Relaxed structures from a DFT study of H2 adsorbed on Ru(0001) precovered with 2.9 PF3 per nm²

They can include metastable forms and reference structures, such as a clean host or a free molecule. Learned potentials proposed many of the starting structures, and made any amorphous part.

A slab (F9H2P3Ru64), relaxed in rev-vdW-DF2 with the first 32 atoms held:
78
Lattice="10.8425 0 0 -5.4212 9.3898 0 0 0 22.5" pbc="T T F"
Ru 0 1.565 6
Ru 2.711 1.565 6
Ru 5.421 1.565 6
Ru 8.132 1.565 6
Ru -1.355 3.912 6
Ru 1.355 3.912 6
Ru 4.066 3.912 6
Ru 6.777 3.912 6
Ru -2.711 6.26 6
Ru 0 6.26 6
Ru 2.711 6.26 6
Ru 5.421 6.26 6
Ru -4.066 8.607 6
Ru -1.355 8.607 6
Ru 1.355 8.607 6
Ru 4.066 8.607 6
Ru 1.355 0.783 8.138
Ru 4.066 0.783 8.138
Ru 6.777 0.783 8.138
Ru 9.487 0.783 8.138
Ru 0 3.13 8.138
Ru 2.711 3.13 8.138
Ru 5.421 3.13 8.138
Ru 8.132 3.13 8.138
Ru -1.355 5.477 8.138
Ru 1.355 5.477 8.138
Ru 4.066 5.477 8.138
Ru 6.777 5.477 8.138
Ru -2.711 7.825 8.138
Ru 0 7.825 8.138
Ru 2.711 7.825 8.138
Ru 5.421 7.825 8.138
Ru 6.765 3.919 10.248
Ru 2.703 6.265 10.249
Ru -0.006 1.57 10.251
Ru 2.725 1.562 10.27
Ru 5.433 1.558 10.274
Ru 8.141 1.555 10.279
Ru -1.342 3.909 10.277
Ru 1.365 3.904 10.274
Ru 4.075 3.902 10.269
Ru 0.011 6.25 10.268
Ru -2.7 6.254 10.274
Ru 5.437 6.255 10.268
Ru -4.057 8.597 10.27
Ru -1.364 8.611 10.25
Ru 1.368 8.605 10.268
Ru 4.077 8.602 10.275
Ru 4.08 0.802 12.325
Ru 6.777 0.775 12.323
Ru 9.476 0.754 12.325
Ru 2.717 3.128 12.323
Ru 5.411 3.103 12.324
Ru 0.02 3.154 12.326
Ru -1.349 5.478 12.322
Ru 1.344 5.455 12.324
Ru 6.794 5.5 12.325
Ru -2.72 7.801 12.326
Ru 2.726 7.846 12.324
Ru 5.43 7.819 12.323
Ru 1.351 0.786 12.437
Ru 8.137 3.123 12.404
Ru 4.064 5.48 12.436
Ru -0.002 7.826 12.439
H 8.532 2.93 14.089
H 7.716 3.341 14.083
P 1.318 0.801 14.639
P 4.089 5.458 14.638
P 0.02 7.843 14.64
F -0.013 1.181 15.414
F 2.288 1.762 15.441
F 5.05 4.458 15.408
F 2.772 5.117 15.447
F 4.486 6.763 15.442
F 1.401 7.907 15.415
F -3.785 8.866 15.444
F -0.697 9.009 15.438
F -0.605 6.636 15.452

A slab (F9H2P3Ru64), relaxed in rev-vdW-DF2 with the first 32 atoms held:
78
Lattice="10.8425 0 0 -5.4212 9.3898 0 0 0 22.5" pbc="T T F"
Ru 0 1.565 6
Ru 2.711 1.565 6
Ru 5.421 1.565 6
Ru 8.132 1.565 6
Ru -1.355 3.912 6
Ru 1.355 3.912 6
Ru 4.066 3.912 6
Ru 6.777 3.912 6
Ru -2.711 6.26 6
Ru 0 6.26 6
Ru 2.711 6.26 6
Ru 5.421 6.26 6
Ru -4.066 8.607 6
Ru -1.355 8.607 6
Ru 1.355 8.607 6
Ru 4.066 8.607 6
Ru 1.355 0.783 8.138
Ru 4.066 0.783 8.138
Ru 6.777 0.783 8.138
Ru 9.487 0.783 8.138
Ru 0 3.13 8.138
Ru 2.711 3.13 8.138
Ru 5.421 3.13 8.138
Ru 8.132 3.13 8.138
Ru -1.355 5.477 8.138
Ru 1.355 5.477 8.138
Ru 4.066 5.477 8.138
Ru 6.777 5.477 8.138
Ru -2.711 7.825 8.138
Ru 0 7.825 8.138
Ru 2.711 7.825 8.138
Ru 5.421 7.825 8.138
Ru 1.343 3.918 10.249
Ru -2.718 6.264 10.249
Ru 0.011 1.558 10.274
Ru 2.72 1.555 10.279
Ru 5.415 1.57 10.251
Ru 8.146 1.561 10.27
Ru -1.346 3.902 10.269
Ru 4.08 3.909 10.276
Ru 6.785 3.904 10.274
Ru 5.432 6.249 10.268
Ru 0.015 6.255 10.268
Ru 2.722 6.254 10.274
Ru -4.054 8.605 10.268
Ru -1.345 8.602 10.275
Ru 1.364 8.597 10.27
Ru 4.057 8.611 10.25
Ru 1.355 0.774 12.323
Ru 4.056 0.753 12.325
Ru 9.501 0.801 12.325
Ru -0.01 3.103 12.324
Ru 8.138 3.128 12.323
Ru 5.441 3.154 12.326
Ru 1.373 5.5 12.325
Ru 4.071 5.477 12.322
Ru 6.765 5.455 12.325
Ru -2.696 7.846 12.324
Ru 0.009 7.818 12.324
Ru 2.701 7.8 12.326
Ru 6.772 0.786 12.437
Ru 2.715 3.121 12.404
Ru -1.358 5.48 12.436
Ru 5.418 7.825 12.439
H 3.123 2.958 14.089
H 2.278 3.304 14.083
P 6.743 0.805 14.638
P -1.33 5.456 14.638
P 5.437 7.839 14.64
F 5.416 1.194 15.416
F 7.72 1.762 15.436
F -0.361 4.46 15.405
F -2.643 5.106 15.449
F 4.802 6.635 15.449
F -0.939 6.761 15.443
F -4.025 7.89 15.417
F 1.635 8.87 15.446
F 4.728 9.009 15.44

A slab (F9H2P3Ru64), relaxed in rev-vdW-DF2 with the first 32 atoms held:
78
Lattice="10.8425 0 0 -5.4212 9.3898 0 0 0 22.5" pbc="T T F"
Ru 0 1.565 6
Ru 2.711 1.565 6
Ru 5.421 1.565 6
Ru 8.132 1.565 6
Ru -1.355 3.912 6
Ru 1.355 3.912 6
Ru 4.066 3.912 6
Ru 6.777 3.912 6
Ru -2.711 6.26 6
Ru 0 6.26 6
Ru 2.711 6.26 6
Ru 5.421 6.26 6
Ru -4.066 8.607 6
Ru -1.355 8.607 6
Ru 1.355 8.607 6
Ru 4.066 8.607 6
Ru 1.355 0.783 8.138
Ru 4.066 0.783 8.138
Ru 6.777 0.783 8.138
Ru 9.487 0.783 8.138
Ru 0 3.13 8.138
Ru 2.711 3.13 8.138
Ru 5.421 3.13 8.138
Ru 8.132 3.13 8.138
Ru -1.355 5.477 8.138
Ru 1.355 5.477 8.138
Ru 4.066 5.477 8.138
Ru 6.777 5.477 8.138
Ru -2.711 7.825 8.138
Ru 0 7.825 8.138
Ru 2.711 7.825 8.138
Ru 5.421 7.825 8.138
Ru 1.343 3.919 10.248
Ru -2.718 6.264 10.249
Ru 0.012 1.558 10.274
Ru 2.72 1.555 10.279
Ru 5.415 1.57 10.251
Ru 8.146 1.561 10.27
Ru -1.346 3.902 10.269
Ru 4.08 3.909 10.277
Ru 6.785 3.904 10.274
Ru 5.432 6.249 10.268
Ru 0.015 6.255 10.268
Ru 2.722 6.254 10.274
Ru -4.053 8.605 10.268
Ru -1.345 8.602 10.275
Ru 1.364 8.597 10.27
Ru 4.058 8.611 10.25
Ru 1.355 0.774 12.323
Ru 4.056 0.754 12.325
Ru 9.501 0.802 12.325
Ru -0.01 3.103 12.324
Ru 8.139 3.128 12.323
Ru 5.441 3.154 12.326
Ru 1.373 5.5 12.324
Ru 4.072 5.477 12.322
Ru 6.766 5.455 12.325
Ru -2.695 7.846 12.324
Ru 0.009 7.818 12.323
Ru 2.701 7.8 12.326
Ru 6.772 0.786 12.437
Ru 2.716 3.122 12.404
Ru -1.357 5.48 12.437
Ru 5.418 7.826 12.44
H 3.109 2.946 14.091
H 2.279 3.329 14.08
P 6.747 0.79 14.638
P -1.315 5.456 14.638
P 5.432 7.841 14.64
F 5.411 1.134 15.421
F 7.697 1.77 15.441
F -0.313 4.49 15.399
F 4.74 6.668 15.449
F -0.958 6.773 15.441
F -4.031 7.83 15.421
F 1.68 8.86 15.437
F 4.775 9.043 15.436
F -2.612 5.067 15.457

A slab (F9H2P3Ru64), relaxed in rev-vdW-DF2 with the first 32 atoms held:
78
Lattice="10.8425 0 0 -5.4212 9.3898 0 0 0 22.5" pbc="T T F"
Ru 0 1.565 6
Ru 2.711 1.565 6
Ru 5.421 1.565 6
Ru 8.132 1.565 6
Ru -1.355 3.912 6
Ru 1.355 3.912 6
Ru 4.066 3.912 6
Ru 6.777 3.912 6
Ru -2.711 6.26 6
Ru 0 6.26 6
Ru 2.711 6.26 6
Ru 5.421 6.26 6
Ru -4.066 8.607 6
Ru -1.355 8.607 6
Ru 1.355 8.607 6
Ru 4.066 8.607 6
Ru 1.355 0.783 8.138
Ru 4.066 0.783 8.138
Ru 6.777 0.783 8.138
Ru 9.487 0.783 8.138
Ru 0 3.13 8.138
Ru 2.711 3.13 8.138
Ru 5.421 3.13 8.138
Ru 8.132 3.13 8.138
Ru -1.355 5.477 8.138
Ru 1.355 5.477 8.138
Ru 4.066 5.477 8.138
Ru 6.777 5.477 8.138
Ru -2.711 7.825 8.138
Ru 0 7.825 8.138
Ru 2.711 7.825 8.138
Ru 5.421 7.825 8.138
Ru 1.377 8.604 10.245
Ru 0.011 1.562 10.26
Ru 2.718 1.562 10.286
Ru 5.427 1.551 10.276
Ru 8.126 1.564 10.27
Ru -1.349 3.912 10.264
Ru 1.356 3.897 10.263
Ru 4.072 3.916 10.26
Ru 6.781 3.901 10.26
Ru -2.693 6.256 10.259
Ru -0.005 6.253 10.268
Ru 2.718 6.259 10.266
Ru 5.42 6.256 10.266
Ru -4.066 8.595 10.269
Ru -1.36 8.604 10.275
Ru 4.069 8.595 10.271
Ru 1.372 0.775 12.326
Ru 4.051 0.806 12.32
Ru 6.771 0.798 12.325
Ru -0.001 3.124 12.324
Ru 2.727 3.113 12.325
Ru 5.409 3.105 12.326
Ru 8.133 3.127 12.319
Ru -1.362 5.444 12.329
Ru 4.066 5.478 12.324
Ru -2.727 7.845 12.324
Ru 2.73 7.811 12.323
Ru 5.413 7.817 12.324
Ru 9.486 0.778 12.437
Ru 1.361 5.449 12.429
Ru 6.781 5.473 12.434
Ru -0.027 7.837 12.405
H -0.488 7.751 14.076
H 0.3 8.231 14.067
P 9.486 0.777 14.639
P 1.427 5.335 14.63
P 6.781 5.462 14.638
F 8.124 0.605 15.432
F -0.823 2.035 15.439
F 2.113 4.112 15.364
F 7.288 4.184 15.426
F 5.427 5.657 15.436
F -3.209 6.534 15.435
F 4.887 9.068 15.431
F 0.073 5.324 15.456
F 2.141 6.486 15.454

A slab (F9H2P3Ru64), relaxed in rev-vdW-DF2 with the first 32 atoms held:
78
Lattice="10.8425 0 0 -5.4212 9.3898 0 0 0 22.5" pbc="T T F"
Ru 0 1.565 6
Ru 2.711 1.565 6
Ru 5.421 1.565 6
Ru 8.132 1.565 6
Ru -1.355 3.912 6
Ru 1.355 3.912 6
Ru 4.066 3.912 6
Ru 6.777 3.912 6
Ru -2.711 6.26 6
Ru 0 6.26 6
Ru 2.711 6.26 6
Ru 5.421 6.26 6
Ru -4.066 8.607 6
Ru -1.355 8.607 6
Ru 1.355 8.607 6
Ru 4.066 8.607 6
Ru 1.355 0.783 8.138
Ru 4.066 0.783 8.138
Ru 6.777 0.783 8.138
Ru 9.487 0.783 8.138
Ru 0 3.13 8.138
Ru 2.711 3.13 8.138
Ru 5.421 3.13 8.138
Ru 8.132 3.13 8.138
Ru -1.355 5.477 8.138
Ru 1.355 5.477 8.138
Ru 4.066 5.477 8.138
Ru 6.777 5.477 8.138
Ru -2.711 7.825 8.138
Ru 0 7.825 8.138
Ru 2.711 7.825 8.138
Ru 5.421 7.825 8.138
Ru 0.014 1.565 10.262
Ru 2.706 1.563 10.261
Ru 5.432 1.564 10.269
Ru 8.132 1.563 10.267
Ru -1.354 3.904 10.263
Ru 1.363 3.909 10.283
Ru 4.079 3.906 10.261
Ru 6.785 3.904 10.269
Ru -2.698 6.263 10.262
Ru 0.007 6.256 10.281
Ru 2.717 6.255 10.283
Ru 5.419 6.262 10.261
Ru -4.059 8.602 10.253
Ru -1.348 8.595 10.261
Ru 1.361 8.611 10.263
Ru 4.077 8.596 10.263
Ru 1.358 0.778 12.323
Ru 6.78 0.785 12.327
Ru 0.011 3.146 12.329
Ru 2.706 3.142 12.328
Ru 5.43 3.126 12.327
Ru 8.131 3.126 12.327
Ru -1.337 5.474 12.328
Ru 1.356 5.477 12.327
Ru 4.053 5.473 12.329
Ru -2.708 7.824 12.325
Ru 0.013 7.811 12.329
Ru 2.704 7.809 12.327
Ru 5.426 7.825 12.324
Ru 4.064 0.778 12.436
Ru 9.493 0.781 12.436
Ru 6.778 5.482 12.435
P 4.065 0.78 14.64
P 9.493 0.775 14.64
P 6.781 5.48 14.64
F 0.021 0.807 15.433
F 5.438 0.775 15.431
F 8.778 1.942 15.437
F 3.388 1.972 15.432
F 6.103 4.286 15.43
F -2.69 5.486 15.429
F 6.091 6.663 15.435
F -2.047 8.987 15.434
F 3.416 8.958 15.429
H 3.072 5.115 16.013
H 3.075 5.867 16.016

A slab (F9H2P3Ru64), relaxed in rev-vdW-DF2 with the first 32 atoms held:
78
Lattice="10.8425 0 0 -5.4212 9.3898 0 0 0 25" pbc="T T F"
Ru 0 1.565 6
Ru 2.711 1.565 6
Ru 5.421 1.565 6
Ru 8.132 1.565 6
Ru -1.355 3.912 6
Ru 1.355 3.912 6
Ru 4.066 3.912 6
Ru 6.777 3.912 6
Ru -2.711 6.26 6
Ru 0 6.26 6
Ru 2.711 6.26 6
Ru 5.421 6.26 6
Ru -4.066 8.607 6
Ru -1.355 8.607 6
Ru 1.355 8.607 6
Ru 4.066 8.607 6
Ru 1.355 0.783 8.138
Ru 4.066 0.783 8.138
Ru 6.777 0.783 8.138
Ru 9.487 0.783 8.138
Ru 0 3.13 8.138
Ru 2.711 3.13 8.138
Ru 5.421 3.13 8.138
Ru 8.132 3.13 8.138
Ru -1.355 5.477 8.138
Ru 1.355 5.477 8.138
Ru 4.066 5.477 8.138
Ru 6.777 5.477 8.138
Ru -2.711 7.825 8.138
Ru 0 7.825 8.138
Ru 2.711 7.825 8.138
Ru 5.421 7.825 8.138
Ru 0.014 1.567 10.26
Ru 2.717 1.561 10.281
Ru 5.428 1.56 10.283
Ru 8.129 1.569 10.26
Ru -1.348 3.908 10.258
Ru 1.36 3.9 10.261
Ru 4.073 3.917 10.266
Ru 6.785 3.9 10.262
Ru -2.696 6.258 10.263
Ru -0.005 6.26 10.261
Ru 2.722 6.258 10.268
Ru 5.421 6.26 10.266
Ru -4.066 8.6 10.266
Ru -1.348 8.604 10.283
Ru 1.368 8.6 10.265
Ru 4.073 8.598 10.268
Ru 1.373 0.778 12.328
Ru 4.067 0.782 12.328
Ru 6.763 0.778 12.329
Ru 0 3.13 12.325
Ru 2.724 3.117 12.328
Ru 5.413 3.113 12.328
Ru 8.14 3.132 12.324
Ru -1.353 5.471 12.324
Ru 4.068 5.476 12.327
Ru -2.7 7.84 12.328
Ru -0.002 7.839 12.33
Ru 2.716 7.822 12.327
Ru 5.424 7.824 12.327
Ru 9.49 0.788 12.434
Ru 1.352 5.474 12.434
Ru 6.78 5.474 12.434
P 9.494 0.792 14.639
P 1.355 5.464 14.641
P 6.761 5.477 14.641
F 8.285 1.436 15.432
F -0.186 1.524 15.425
F 1.504 4.096 15.422
F 6.804 4.105 15.43
F 0.103 6.014 15.437
F 5.543 6.115 15.422
F -2.928 6.206 15.442
F 2.462 6.268 15.432
F 4.126 8.816 15.435
H 0.119 8.863 16.548
H 0.745 9.27 16.462

A slab (F9H2P3Ru64), relaxed in rev-vdW-DF2 with the first 32 atoms held:
78
Lattice="10.8425 0 0 -5.4212 9.3898 0 0 0 25" pbc="T T F"
Ru 0 1.565 6
Ru 2.711 1.565 6
Ru 5.421 1.565 6
Ru 8.132 1.565 6
Ru -1.355 3.912 6
Ru 1.355 3.912 6
Ru 4.066 3.912 6
Ru 6.777 3.912 6
Ru -2.711 6.26 6
Ru 0 6.26 6
Ru 2.711 6.26 6
Ru 5.421 6.26 6
Ru -4.066 8.607 6
Ru -1.355 8.607 6
Ru 1.355 8.607 6
Ru 4.066 8.607 6
Ru 1.355 0.783 8.138
Ru 4.066 0.783 8.138
Ru 6.777 0.783 8.138
Ru 9.487 0.783 8.138
Ru 0 3.13 8.138
Ru 2.711 3.13 8.138
Ru 5.421 3.13 8.138
Ru 8.132 3.13 8.138
Ru -1.355 5.477 8.138
Ru 1.355 5.477 8.138
Ru 4.066 5.477 8.138
Ru 6.777 5.477 8.138
Ru -2.711 7.825 8.138
Ru 0 7.825 8.138
Ru 2.711 7.825 8.138
Ru 5.421 7.825 8.138
Ru 4.06 3.916 10.249
Ru 0.007 1.56 10.282
Ru 2.726 1.558 10.269
Ru 5.43 1.553 10.259
Ru 8.134 1.564 10.269
Ru -1.339 3.911 10.28
Ru 1.368 3.9 10.262
Ru 6.791 3.911 10.259
Ru -2.701 6.247 10.269
Ru -0.005 6.263 10.251
Ru 2.728 6.256 10.262
Ru 5.435 6.251 10.269
Ru -4.07 8.61 10.254
Ru -1.339 8.606 10.27
Ru 1.365 8.595 10.28
Ru 4.074 8.604 10.282
Ru 1.352 0.798 12.325
Ru 4.073 0.782 12.324
Ru 6.787 0.761 12.327
Ru 9.485 0.783 12.327
Ru -0.004 3.112 12.325
Ru 2.705 3.106 12.322
Ru 8.156 3.131 12.327
Ru -1.364 5.46 12.325
Ru 4.083 5.495 12.323
Ru 6.78 5.472 12.324
Ru 0.012 7.841 12.325
Ru 2.724 7.836 12.327
Ru 5.406 7.819 12.326
Ru 5.422 3.13 12.433
Ru 1.358 5.475 12.438
Ru -2.714 7.826 12.434
P 5.511 3.089 14.635
P 1.344 5.469 14.641
P -2.799 7.883 14.638
F 5.538 1.705 15.404
F 6.727 3.759 15.395
F 1.327 4.096 15.43
F 2.528 6.149 15.441
F 0.159 6.158 15.435
F -4.006 8.602 15.371
F 4.357 3.76 15.486
F -2.849 6.534 15.461
F -1.637 8.581 15.452
H 10.062 1.323 16.992
H -0.064 1.543 17.044
